Calculated properties

tetragonal rutile tin(IV) oxide, Zn substitutional on Sn, charge -1, spin 1/2, about Cs symmetry, nucleus: Sn with 6 O at 2.02 to 2.09 Å, 4.82 Å from the atom with the most spin, mean of 2 alike | HSE06 hybrid DFT (remark: the isotropic part lacks core polarization) | Fermi contact term of the ¹¹⁹Sn hyperfine interaction: 13.2 MHz | anisotropic ¹¹⁹Sn hyperfine coupling constant b (A∥ = a + 2b): -0.84 MHz